With DFT (r2SCAN), we obtain for v$_\text{Sn}^{0}$ in ordered Sn$_{0.125}$Si$_{0.875}$ (P3m1, #156) (32-atom host supercell) a density of electronic states g(E) within roughly 0.4 eV on either side of the Fermi level of 0.197 states/eV per atom. With DFT (r2SCAN), we obtain for Ni$_2$CoAl$_6$ (P-31m, #162) a density of electronic states g(E) within roughly 0.4 eV on either side of the Fermi level of 0.549 states/eV per atom. Calculations on a two-dimensional (2D) nanosheet of ordered Sn$_{0.5}$Si$_{0.5}$S$_{0.5}$Te$_{1.5}$ with DFT (PBE) yield a density of electronic states g(E) within roughly 0.4 eV on either side of the Fermi level of 0.373 states/eV per atom. Calculations on a neutral C vacancy in LaBC (I4mm) (24-atom cell) with r2SCAN+D4 yield a density of electronic states g(E) within roughly 0.4 eV on either side of the Fermi level of 0.370 states/eV per atom. With DFT (PBE), we obtain for a neutral Zr vacancy (site 1 of 2) in HfZr2TiN4 (Pmm2) (32-atom cell) a density of electronic states g(E) within roughly 0.4 eV on either side of the Fermi level of 0.312 states/eV per atom. With DFT (PBEsol), we obtain for MoN (P63/mmc) a density of electronic states g(E) within roughly 0.4 eV on either side of the Fermi level of 0.425 states/eV per atom. With DFT (PBEsol), we obtain for Pt$_3$PdSr$_2$ (R-3m, #166) a density of electronic states g(E) within roughly 0.4 eV on either side of the Fermi level of 0.548 states/eV per atom and an E$_{mix}$ (ref. SrPt$_2$ and SrPd$_2$, both Fd-3m) of -4.367 meV atom⁻¹. Calculations on indium (I4/mmm, #139) with DFT (PBE) yield a density of electronic states g(E) within roughly 0.4 eV on either side of the Fermi level of 0.451 states/eV per atom. Calculations on H$_\text{i}^{0}$ in ordered Al$_{0.75}$In$_{0.25}$ (R-3m, #166) (36-atom supercell at -1.5% (111) epitaxial strain) with PBE+D3 yield a density of electronic states g(E) within roughly 0.4 eV on either side of the Fermi level of 0.423 states/eV per atom. Calculations on Hf$_\text{Y}$ in yttrium dicarbide (Immm, #71) (doped at 1 in 8, biaxially strained by +1% in the (100) plane) with DFT (r2SCAN) yield a density of electronic states g(E) within roughly 0.4 eV on either side of the Fermi level of 0.257 states/eV per atom. Calculations on Ge substituting for Si (site 1 of 4) in TaSi4C5 (P3m1) (1 in 16) with DFT (PBEsol) (remark: doubtful: the average over energy may be far from the value at the Fermi level itself, and can even change the other way) yield a density of electronic states g(E) within roughly 0.4 eV on either side of the Fermi level of 0.187 states/eV per atom. Calculations on NiCo$_3$Si$_8$ (Pmmm, #47) with DFT (LDA) yield a density of electronic states g(E) within roughly 0.4 eV on either side of the Fermi level of 0.251 states/eV per atom.